Computed values

Formula	Symmetry	Method	Remark	Result	lab value
anatase-type zirconium dioxide	I4$_1$/amd	DFT-r2SCAN	-	Voigt–Reuss–Hill shear modulus 40.26 GPa; isotropic Young's modulus in the Voigt–Reuss–Hill (VRH) scheme 112.7 GPa; single-crystal elastic constant C11 335.4 GPa; single-crystal elastic constant C12 109.2 GPa; single-crystal elastic constant C13 143.5 GPa; single-crystal elastic constant C33 226.3 GPa	ZrO2 (baddeleyite, P21/c): shear modulus = 97 GPa; ZrO2 (phase not stated): Young's modulus = 210 GPa (ceramic)
Fe$_3$Co$_2$Ni	Cmmm	MACE-MPA-0 (machine-learned potential)	doubtful: it relaxed to a cell whose proportions differ from the given one's by over 8%	Voigt–Reuss–Hill shear modulus 80.03 GPa; isotropic Young's modulus in the Voigt–Reuss–Hill (VRH) scheme 210.9 GPa; Poisson's ratio (Hill) 0.318; polycrystalline longitudinal sound velocity 6.063 km/s; S-wave velocity of the polycrystalline material 3.134 km/s; Debye temperature from elastic constants 460.3 K	-